BN (F-43m), Ti on B's site, charge 0, spin 1/2, about D2d symmetry, nucleus: B with 4 N at 1.56 to 1.57 Å, 3.61 Å from the atom with the most spin, mean of 4 alike by hybrid DFT (HSE06) => quadrupole coupling eQVzz/h of ¹¹B -0.05 MHz, net spin on the atom (in its Voronoi cell) 0.000 electrons